Simulation summary

formula, space group, system, theory, result
Ta4Fe4BiSb3, P-43m, -, rSCAN, mixing enthalpy with respect to F-43m TaFeSb and F-43m TaFeBi 4.313 meV/atom
Pd2GeSi, Pmc21, -, PET-OMAD-S (machine-learned potential), Voigt–Reuss–Hill shear modulus 52.24 GPa; VRH-averaged elastic modulus E 140.1 GPa; ν (Hill average) 0.341; polycrystalline longitudinal sound velocity 5.021 km/s; transverse sound velocity v_t of the polycrystalline aggregate 2.468 km/s; Debye temperature Θ_D from the average sound velocity 333.2 K
monoclinic ZrO2(001) surface, -, d_slab = 10.6 Å, DFT (PBE), VBM depth below vacuum 7.1 eV
Li2RhPtGa4, R-3m, "(10-10) surface, 5.0 Å film", DFT (PBE), density of states N(E) averaged over approximately E_F ± 0.2 eV 0.432 states/eV per atom